Calculated properties

Formula  Space group  System  Method  Result
orthorhombic molybdenum nickel boride  -  -  r2SCAN meta-GGA  TCR at room temperature 0.43 % per K; electrical resistivity at 77 K 2.0 μΩ·cm; electrical resistivity ρ at room temperature of a 8 nm wire oriented along the most favourable of the three axes 38 μΩ·cm; current-weighted carrier mean free path ℓ (300 K) 7.9 nm; τ$_{Drude}$ (300 K) 18 fs; electronic thermal conductivity κ$_{e}$ at room temperature estimated using the Wiedemann-Franz law 31 W/mK
Ag$_{2}$BeGeO$_{4}$  I$\bar{4}$, #82  -  r2SCAN meta-GGA  root-mean-square displacement of Ag along one axis at 0 K 0.048 Å; root-mean-square displacement of Be along one axis at 0 K 0.060 Å; root-mean-square displacement of Ge along one axis at 0 K 0.036 Å; root-mean-square displacement of O along one axis at 0 K 0.058 Å
BaLa2O4  Fd-3m  electrons  r2SCAN+SOC  thermoelectric power (TEP) at room temperature with doping of 1e+18 per cubic centimetre -411 μV K⁻¹; thermoelectric power (TEP) at room temperature with doping of 1e+19 per cubic centimetre -220 μV K⁻¹; thermoelectric power (TEP) at room temperature with doping of 1e+20 per cubic centimetre -74 μV K⁻¹; thermoelectric power (TEP) at room temperature with doping of 1e+21 per cubic centimetre -44 μV K⁻¹
ordered BeTe$_{0.5}$Se$_{0.5}$  I$\bar{4}$2d, #122  for T = 600 K  r2SCAN meta-GGA  median phonon MFP for thermal transport 61 nm; median phonon group velocity (heat-carrying modes) 2.6 km/s; median phonon scattering time for heat-carrying modes 27 ps